Calculated properties

With PBEsol, we obtain for BaCuBiTe3 in P21/m a calculated energy gap of 0.5 eV.